Relaxed structures from a DFT study of interstitial Cu at the P core of the 90° Shockley partial in InP (F-43m)

They can include metastable forms and reference structures, such as a clean host or a free molecule. Learned potentials proposed many of the starting structures, and made any amorphous part.

The defect in the dipole's cell (CuIn288P288, charge -2, net moment 1 μB), relaxed in r2SCAN:
577
Lattice="20.4103 -20.5032 0.021 22.9027 20.5032 -0.0398 0 0 16.707" pbc="T T T"
P 21.23 -17.529 0.038
In 23.622 -16.669 0.03
P 16.285 -14.094 0.033
P 23.511 -14.111 0.015
In 18.701 -13.244 0.027
P 11.418 -10.682 0.038
P 18.673 -10.681 0.015
In 13.841 -9.81 0.013
In 21.086 -9.828 0.006
In 30.643 -6.509 -0.003
In 8.951 -6.377 0.028
P 37.684 -3.899 0.012
P 8.855 -3.821 0.029
In 3.974 -2.989 0.031
In 8.198 0.4 0.045
In 37.369 0.398 -0.015
P 36.884 2.944 0.024
In 39.295 3.844 0.012
P 31.895 6.335 0.023
P 24.603 6.413 -0.017
P 17.442 6.453 -0.01
In 27.03 7.248 -0.01
In 34.317 7.23 0.017
In 19.834 7.291 -0.017
P 19.839 9.841 -0.007
P 27.056 9.813 -0.005
In 15.036 10.661 0.011
In 22.237 10.693 -0.01
In 29.476 10.671 0.009
P 22.185 13.247 -0.003
P 29.442 13.236 -0.004
In 17.378 14.062 -0.006
In 24.589 14.097 -0.008
P 24.468 16.651 -0.008
In 19.636 17.509 -0.008
In 33.019 -3.069 0.105
P 32.589 -0.572 0.128
P 3.578 -0.448 0.1
In 1.161 0.422 0.055
In 31.904 3.74 0.053
P 14.99 13.207 0.052
In 14.543 0.595 0.192
Cu 34.385 -0.428 1.325
In 12.059 0.594 1.467
P 12.75 -3.727 1.935
In 25.395 0.426 1.946
In 12.669 -6.307 2.039
P 22.938 -0.433 2.037
P 11.432 3.037 2.015
P 25.718 2.976 2.04
In 28.187 3.784 2.04
In 6.766 3.893 2.042
In 13.793 3.943 2.041
In 9.075 7.282 2.026
P 17.631 -17.514 2.134
In 20.037 -16.66 2.127
P 19.916 -14.102 2.112
P 27.092 -14.064 2.069
In 15.026 -13.284 2.122
In 22.32 -13.251 2.102
P 15.033 -10.698 2.108
P 22.279 -10.693 2.092
P 29.457 -10.681 2.065
In 31.87 -9.887 2.072
In 10.215 -9.776 2.127
In 17.458 -9.833 2.104
In 24.678 -9.833 2.086
P 31.854 -7.354 2.064
P 17.509 -7.264 2.103
P 24.699 -7.28 2.079
P 10.23 -7.187 2.115
In 19.934 -6.409 2.088
In 27.098 -6.436 2.069
P 27.179 -3.884 2.055
P 5.232 -3.826 2.129
P 20.086 -3.848 2.087
In 22.512 -2.971 2.059
In 29.574 -3.047 2.054
In 36.573 -3.045 2.139
In 15.274 -2.932 2.058
P 29.845 -0.496 2.055
P 36.378 -0.53 2.121
P 15.902 -0.446 2.111
In 18.27 0.429 2.095
In 40.879 0.434 2.099
P 4.405 2.971 2.092
P 18.508 2.986 2.071
In 35.564 3.663 2.126
In 20.903 3.857 2.068
P 35.511 6.285 2.096
P 21.005 6.415 2.073
P 28.252 6.364 2.066
P 13.846 6.476 2.069
In 30.686 7.217 2.112
In 16.246 7.28 2.077
In 23.409 7.276 2.073
P 16.242 9.824 2.09
P 23.437 9.835 2.08
P 30.707 9.805 2.094
In 18.633 10.679 2.082
In 25.85 10.689 2.081
P 18.578 13.227 2.089
P 25.814 13.25 2.084
In 20.966 14.094 2.085
In 28.23 14.117 2.089
P 20.837 16.646 2.086
In 23.226 17.506 2.077
P 22.881 20.054 2.085
In 34.21 -6.418 2.163
P 34.161 -3.864 2.24
In 7.653 -2.924 2.157
In 4.814 0.426 2.162
P 33.028 2.86 2.213
P 7.264 -0.383 2.268
In 32.203 0.403 2.561
P 12.323 -0.426 3.854
P 30.639 -4.076 4.109
In 26.056 -3 4.142
In 11.644 -2.89 4.094
P 26.342 -0.449 4.138
In 28.712 0.423 4.088
P 14.928 2.972 4.113
P 22.088 2.986 4.148
In 24.513 3.846 4.131
In 10.275 3.936 4.116
P 10.265 6.477 4.115
In 27.043 7.265 4.147
P 21.237 -17.525 4.215
In 23.635 -16.668 4.204
P 16.291 -14.092 4.207
P 23.513 -14.112 4.19
In 25.906 -13.257 4.175
In 18.706 -13.245 4.198
P 11.42 -10.692 4.207
P 18.676 -10.686 4.188
P 25.855 -10.706 4.17
In 28.253 -9.876 4.156
In 13.831 -9.779 4.186
In 21.087 -9.835 4.18
P 21.125 -7.277 4.174
P 28.243 -7.338 4.154
P 13.856 -7.192 4.16
In 30.657 -6.592 4.154
In 16.304 -6.371 4.186
In 23.528 -6.41 4.163
In 9.031 -6.248 4.206
P 23.652 -3.857 4.155
P 37.712 -3.91 4.237
P 16.422 -3.807 4.189
P 9.07 -3.642 4.213
In 3.944 -2.997 4.205
In 18.887 -2.967 4.168
P 3.562 -0.453 4.199
P 19.347 -0.435 4.221
P 39.759 -0.431 4.208
In 1.155 0.426 4.195
In 14.717 0.399 4.188
In 21.777 0.435 4.15
In 37.339 0.457 4.221
P 29.349 2.931 4.173
P 36.895 2.985 4.217
P 7.886 3.099 4.152
In 17.314 3.839 4.15
In 39.315 3.852 4.181
P 31.878 6.344 4.23
P 17.409 6.398 4.163
P 24.62 6.411 4.151
In 34.315 7.218 4.18
In 12.661 7.291 4.157
In 19.804 7.26 4.161
P 12.646 9.827 4.157
P 19.824 9.815 4.169
P 27.082 9.837 4.161
In 15.043 10.657 4.175
In 22.221 10.68 4.168
In 29.505 10.719 4.173
P 15.007 13.197 4.198
P 22.172 13.235 4.173
P 29.511 13.302 4.169
In 17.393 14.054 4.194
In 24.575 14.088 4.17
P 24.444 16.643 4.169
In 19.651 17.518 4.186
In 31.861 3.759 4.296
In 32.93 -3.095 4.362
In 8.378 0.583 4.395
P 32.204 -0.625 5.015
In 10.86 0.587 5.659
P 30.15 -0.66 5.909
P 29.452 -10.686 6.248
In 27.102 -6.458 6.245
P 20.081 -3.854 6.25
P 27.174 -3.908 6.229
In 29.577 -3.155 6.188
In 22.501 -2.983 6.246
P 36.158 -0.465 6.245
In 25.281 0.463 6.245
P 11.443 3.036 6.178
P 18.485 2.98 6.243
P 25.682 3.002 6.239
In 20.893 3.842 6.233
In 13.831 3.86 6.217
In 28.129 3.857 6.224
P 13.843 6.415 6.227
P 21 6.403 6.245
In 9.073 7.273 6.216
In 16.231 7.267 6.25
In 23.407 7.263 6.238
P 17.626 -17.514 6.318
In 20.034 -16.661 6.305
P 19.912 -14.102 6.291
P 27.089 -14.072 6.277
In 22.318 -13.254 6.28
In 15.072 -13.232 6.295
P 15.05 -10.661 6.272
P 22.277 -10.695 6.271
In 31.857 -9.875 6.268
In 10.219 -9.78 6.293
In 17.474 -9.821 6.275
In 24.676 -9.835 6.255
P 17.518 -7.261 6.262
P 24.697 -7.283 6.251
P 31.844 -7.341 6.266
P 10.231 -7.19 6.29
In 34.232 -6.499 6.317
In 19.94 -6.409 6.261
In 12.668 -6.308 6.272
P 5.209 -3.854 6.282
P 12.739 -3.723 6.275
In 36.498 -3.01 6.29
In 7.618 -2.93 6.278
In 15.242 -2.915 6.3
P 7.01 -0.441 6.326
P 22.89 -0.442 6.255
In 4.643 0.418 6.32
In 18.112 0.435 6.297
In 40.923 0.439 6.285
P 4.392 2.976 6.278
In 35.657 3.834 6.317
In 6.764 3.881 6.267
P 28.231 6.417 6.252
P 35.558 6.401 6.279
In 30.669 7.257 6.295
P 16.235 9.816 6.263
P 23.434 9.823 6.251
P 30.701 9.833 6.271
In 18.632 10.663 6.262
In 25.847 10.673 6.25
P 18.587 13.209 6.278
P 25.805 13.233 6.253
In 20.971 14.093 6.266
In 28.218 14.096 6.25
P 20.851 16.645 6.273
In 23.237 17.513 6.267
P 22.934 20.067 6.271
P 34.173 -3.965 6.381
P 15.654 -0.378 6.413
P 33.226 2.945 6.379
In 33.778 0.441 6.728
P 10.587 -0.442 8.031
In 29.088 0.428 8.111
P 26.594 -0.435 8.223
In 25.899 -13.21 8.35
P 25.868 -10.664 8.346
In 28.273 -9.835 8.335
P 28.284 -7.288 8.335
P 13.888 -7.237 8.338
In 30.687 -6.464 8.347
In 23.537 -6.405 8.342
P 30.735 -3.918 8.314
P 16.471 -3.847 8.346
P 23.676 -3.844 8.331
In 18.912 -2.987 8.346
In 26.086 -2.966 8.309
In 11.272 -2.911 8.267
P 19.337 -0.452 8.341
In 21.734 0.445 8.327
P 7.943 2.975 8.332
P 22.066 2.992 8.332
P 29.392 2.97 8.278
P 15.009 3.105 8.329
In 10.301 3.891 8.277
In 17.381 3.91 8.336
In 24.487 3.865 8.326
P 10.262 6.437 8.296
P 24.598 6.42 8.338
P 17.442 6.454 8.339
In 12.662 7.251 8.314
In 19.835 7.288 8.338
In 27.022 7.261 8.346
P 12.653 9.789 8.319
P 27.053 9.823 8.348
In 22.239 10.69 8.344
P 29.442 13.241 8.348
In 24.592 14.094 8.347
P 24.472 16.649 8.349
P 21.237 -17.526 8.395
In 23.628 -16.663 8.385
P 16.283 -14.099 8.388
P 23.518 -14.104 8.369
In 18.699 -13.246 8.381
P 11.415 -10.677 8.391
P 18.672 -10.682 8.368
In 13.839 -9.809 8.368
In 21.086 -9.829 8.359
P 21.127 -7.268 8.353
In 8.952 -6.375 8.381
In 16.325 -6.401 8.355
P 37.673 -3.892 8.381
P 8.857 -3.82 8.381
In 3.978 -2.99 8.385
P 39.746 -0.445 8.359
In 1.173 0.426 8.418
In 8.201 0.4 8.397
In 37.308 0.358 8.362
P 36.888 2.926 8.388
In 31.884 3.769 8.419
In 39.294 3.838 8.371
P 31.883 6.355 8.379
In 34.312 7.237 8.37
P 19.84 9.837 8.351
In 15.042 10.647 8.357
In 29.474 10.678 8.362
P 14.998 13.19 8.396
P 22.187 13.244 8.352
In 17.378 14.068 8.355
In 19.629 17.506 8.356
In 33.116 -3.061 8.514
P 3.587 -0.449 8.456
In 14.545 0.594 8.546
P 33.806 -0.653 9.049
In 12.06 0.593 9.82
P 12.75 -3.725 10.29
P 29.937 -0.507 10.276
P 35.973 -0.524 10.334
In 25.37 0.439 10.32
P 27.09 -14.066 10.423
P 22.282 -10.691 10.445
P 29.452 -10.687 10.419
In 31.864 -9.902 10.422
In 24.681 -9.829 10.438
P 31.849 -7.372 10.416
P 24.708 -7.275 10.428
In 19.933 -6.409 10.442
In 27.109 -6.431 10.418
In 12.669 -6.304 10.393
P 27.198 -3.877 10.398
P 20.084 -3.847 10.442
In 29.597 -3.051 10.391
In 22.509 -2.971 10.416
In 15.272 -2.931 10.414
P 22.925 -0.43 10.396
P 4.406 2.97 10.446
P 11.432 3.036 10.368
P 18.506 2.989 10.427
P 25.707 2.987 10.396
In 28.171 3.809 10.398
In 6.766 3.892 10.395
In 13.793 3.942 10.394
In 20.9 3.858 10.428
P 35.509 6.294 10.446
P 21.004 6.415 10.431
P 28.245 6.382 10.422
P 13.847 6.474 10.422
In 9.072 7.277 10.379
In 16.248 7.275 10.43
In 23.408 7.277 10.432
P 16.243 9.819 10.443
P 23.438 9.835 10.437
P 30.705 9.817 10.449
In 18.632 10.681 10.438
In 25.85 10.689 10.439
P 18.576 13.23 10.448
P 25.817 13.25 10.44
In 20.966 14.09 10.439
In 28.232 14.117 10.444
P 20.839 16.641 10.44
In 23.227 17.504 10.431
P 22.879 20.053 10.436
P 17.637 -17.517 10.487
In 20.04 -16.658 10.481
P 19.918 -14.1 10.465
In 15.025 -13.282 10.476
In 22.321 -13.248 10.455
P 15.033 -10.697 10.461
In 10.215 -9.771 10.481
In 17.457 -9.832 10.458
P 17.508 -7.263 10.456
P 10.23 -7.183 10.468
In 34.223 -6.507 10.53
P 5.236 -3.827 10.483
In 36.506 -3.014 10.479
In 7.656 -2.924 10.511
P 15.9 -0.445 10.469
In 4.823 0.427 10.516
In 18.266 0.432 10.457
In 40.875 0.431 10.457
P 33.03 2.859 10.545
In 35.56 3.676 10.471
In 30.68 7.233 10.471
P 34.167 -3.981 10.63
P 7.271 -0.383 10.621
In 32.283 0.373 10.778
P 12.321 -0.425 12.21
In 28.797 0.414 12.338
In 11.643 -2.89 12.45
In 37.225 0.391 12.433
P 23.511 -14.113 12.543
In 25.905 -13.259 12.529
P 18.675 -10.69 12.54
P 25.852 -10.708 12.523
In 28.249 -9.88 12.511
In 13.832 -9.776 12.539
In 21.087 -9.836 12.532
P 21.128 -7.277 12.524
P 28.239 -7.342 12.506
P 13.857 -7.189 12.514
In 30.654 -6.604 12.504
In 16.305 -6.37 12.54
In 23.532 -6.408 12.513
P 30.633 -4.089 12.454
P 23.664 -3.853 12.502
P 16.424 -3.805 12.544
In 18.889 -2.965 12.525
In 26.071 -2.993 12.485
P 3.568 -0.454 12.549
P 26.409 -0.446 12.462
P 39.703 -0.438 12.529
In 1.163 0.426 12.54
In 14.715 0.4 12.545
In 21.783 0.435 12.519
P 29.359 2.933 12.504
P 14.927 2.972 12.469
P 22.089 2.986 12.507
P 36.882 2.954 12.548
P 7.885 3.098 12.505
In 17.313 3.84 12.507
In 24.513 3.847 12.495
In 39.297 3.833 12.526
In 10.275 3.933 12.469
P 17.407 6.399 12.52
P 24.62 6.412 12.51
P 10.264 6.474 12.468
In 34.315 7.224 12.531
In 12.661 7.287 12.511
In 19.803 7.26 12.517
In 27.044 7.265 12.513
P 12.646 9.822 12.509
P 19.823 9.816 12.523
P 27.083 9.837 12.52
In 15.05 10.633 12.539
In 22.221 10.679 12.524
In 29.505 10.72 12.533
P 22.173 13.233 12.527
P 29.512 13.303 12.525
In 17.382 14.083 12.539
In 24.576 14.087 12.525
P 24.448 16.641 12.521
In 19.644 17.522 12.529
P 21.239 -17.525 12.567
In 23.635 -16.668 12.557
P 16.286 -14.105 12.557
In 18.7 -13.251 12.55
P 11.42 -10.687 12.56
In 9.031 -6.248 12.562
P 37.688 -3.872 12.569
P 9.071 -3.642 12.569
In 3.946 -2.998 12.559
P 19.352 -0.433 12.58
In 31.864 3.761 12.623
P 31.88 6.347 12.574
P 15.018 13.167 12.576
In 32.932 -3.126 12.697
In 8.378 0.582 12.751
P 32.231 -0.637 13.216
In 10.859 0.586 14.016
P 30.193 -0.667 14.177
In 29.585 -3.158 14.536
P 11.443 3.036 14.534
P 19.909 -14.103 14.643
P 27.087 -14.075 14.63
In 22.315 -13.255 14.633
In 15.077 -13.227 14.643
P 15.054 -10.657 14.624
P 22.274 -10.696 14.624
P 29.449 -10.691 14.601
In 31.855 -9.879 14.619
In 10.219 -9.782 14.649
In 17.477 -9.819 14.627
In 24.673 -9.835 14.607
P 17.523 -7.258 14.614
P 24.693 -7.283 14.603
P 31.833 -7.347 14.623
P 10.231 -7.192 14.646
In 27.097 -6.454 14.594
In 19.945 -6.407 14.612
In 12.668 -6.308 14.627
P 5.209 -3.855 14.637
P 20.092 -3.851 14.601
P 27.174 -3.903 14.576
P 12.74 -3.723 14.63
In 22.516 -2.981 14.597
In 36.481 -3.006 14.647
In 7.617 -2.931 14.633
P 36.187 -0.454 14.595
P 22.937 -0.443 14.602
In 25.351 0.443 14.594
In 40.915 0.439 14.592
P 4.391 2.974 14.632
P 18.485 2.981 14.599
P 25.696 2.99 14.591
In 20.893 3.842 14.591
In 28.148 3.829 14.577
In 35.666 3.845 14.642
In 6.763 3.879 14.62
In 13.83 3.862 14.573
P 13.841 6.416 14.583
P 21 6.403 14.6
P 28.241 6.396 14.607
P 35.565 6.411 14.627
In 9.072 7.269 14.568
In 16.231 7.264 14.611
In 23.408 7.262 14.596
P 16.236 9.812 14.632
P 23.434 9.822 14.607
P 30.704 9.824 14.626
In 18.629 10.67 14.611
In 25.847 10.672 14.608
P 18.583 13.219 14.618
P 25.805 13.232 14.609
In 20.969 14.094 14.616
In 28.218 14.095 14.606
P 20.849 16.646 14.615
In 23.235 17.514 14.612
P 22.931 20.067 14.605
P 17.62 -17.515 14.662
In 20.029 -16.663 14.654
In 34.223 -6.504 14.674
P 34.16 -3.971 14.734
In 15.243 -2.915 14.654
P 7.008 -0.442 14.68
In 4.641 0.416 14.674
In 18.114 0.435 14.653
P 33.242 2.966 14.691
In 30.676 7.245 14.65
P 15.655 -0.378 14.768
In 33.817 0.459 14.905
P 10.585 -0.443 16.388
In 29.235 0.382 16.47
In 11.271 -2.912 16.622
P 26.664 -0.444 16.578
P 29.421 2.942 16.629
In 10.3 3.893 16.632
In 25.892 -13.221 16.703
P 25.854 -10.677 16.699
In 28.257 -9.858 16.688
P 21.128 -7.267 16.706
P 28.246 -7.318 16.689
P 13.89 -7.238 16.691
In 16.327 -6.401 16.707
In 23.538 -6.404 16.696
P 30.661 -3.983 16.679
P 16.476 -3.847 16.698
P 23.684 -3.844 16.684
In 18.919 -2.987 16.696
In 26.094 -2.958 16.663
P 19.353 -0.453 16.688
P 39.791 -0.44 16.684
In 21.757 0.439 16.669
P 7.942 2.975 16.686
P 22.074 2.988 16.683
P 15.008 3.106 16.684
In 17.381 3.91 16.691
In 24.499 3.855 16.676
P 10.261 6.439 16.651
In 12.661 7.255 16.669
P 12.65 9.794 16.674
